{"compound": "TaLi₃S₄", "space_group": "C2, no. 5", "method": "r²SCAN", "magnetic moment [μB per atom]": 0.00}
{"compound": "RbAuI₄O₁₂", "space_group": "P1, no. 1", "method": "r²SCAN", "magnetic moment [μB per atom]": 0.00}
{"compound": "ThSbTe", "space_group": "I4/mmm, no. 139", "method": "r2SCAN+rVV10", "volume [Å³ per atom]": 29.8}
{"compound": "Pt₄B", "space_group": "R3c, no. 161", "method": "r²SCAN", "reflectance at 58.4 nm by TDDFT [%]": 20.8, "reflectance at 30.4 nm by TDDFT [%]": 3.05, "depth of absorption at 58.4 nm by TDDFT [nm]": 4.7, "depth of absorption at 30.4 nm by TDDFT [nm]": 10.1}